HSE06 hybrid DFT run on triclinic CsRb2OsBr8 in #2 finished: theoretical min. direct gap = 0.32 eV
HSE06 hybrid DFT run on triclinic C14H12N2O4 in #2 finished: theoretical min. direct gap = 3.97 eV, bandgap calculated with spin–orbit coupling (SOC) = 3.96 eV
HSE06 hybrid DFT run on tetragonal K5CoO2S in #123 finished: theoretical min. direct gap = 2.36 eV
HSE06 hybrid DFT run on SrSc2S4 in Cmcm finished: theoretical min. direct gap = 2.25 eV, bandgap calculated with spin–orbit coupling (SOC) = 1.83 eV